DFT results

Q: What does ωB97X-D3(BJ) give for gaseous CrO2Br2⁻ (doublet, anion of: dibromodioxochromium)?
A: The central atom–ligand distance d(Cr–O) is 1.566 angstrom, the central atom–ligand distance d(Cr–Br) is 2.372 angstrom, the ∠Br–Cr–Br is 102 degrees, the θ_Br-Cr-O is 109 degrees and the ∠O–Cr–O is 117 degrees.

Q: What does ωB97X-D3(BJ) give for gaseous CrO2F⁺ (singlet, cation of: fluorodioxochromium)?
A: The central atom–ligand distance d(Cr–O) is 1.509 angstrom, the Cr–F interatomic distance is 1.667 angstrom, the θ_F-Cr-O is 114 degrees and the ∠O–Cr–O is 108 degrees.

Q: What does PBE0-D3(BJ) give for gaseous CrO2Br2?
A: The central-atom-to-ligand Cr-O distance is 1.537 angstrom, the central-atom-to-ligand Cr-Br distance is 2.249 angstrom, the central Cr atomic charge from intrinsic atomic orbitals is 1.24 e and the Q_Bader of the central Cr is 1.91 e.

Q: What does ωB97X-D3(BJ) give for gaseous CrOBr⁺ (triplet, cation of: bromooxochromium) (remark: a ground state's spin is unsure)?
A: The Cr–O interatomic distance is 1.500 angstrom, the Cr–Br interatomic distance is 2.210 angstrom and the θ_Br-Cr-O is 124 degrees.

Task: estimate the ωB97X-D3(BJ) result for gaseous CrOCl3⁺ (singlet, cation of: trichlorooxochromium).
Answer: Cr–O interatomic distance 1.495 angstrom, central atom–ligand distance d(Cr–Cl) 2.028 angstrom, narrowest Cl–Cr–Cl angle 110 degrees, maximum bond angle θ(Cl-Cr-Cl) 111 degrees and θ_Cl-Cr-O 108 degrees